Simulation summary

The Si–Si complex (Si_Hf–Si_Hf) in orthorhombic HfO2 (Pca21) (spin-1/2 center with charge -1 and roughly C1 symmetry) was studied in DD-PBE0 on HSE06 geometries (remark: this charge is never the stable one; the electron may be partly the host's own), where its net spin on all the Hf atoms equals 0.03 electrons, its net spin on all the O atoms equals 0.35 electrons and its net spin on all the Si atoms equals 0.62 electrons.